DFT results

Task: estimate the r2SCAN+rVV10 result for Ag2SnTeSe2 (Cc, monoclinic).
Answer: formation energy -0.2 eV/atom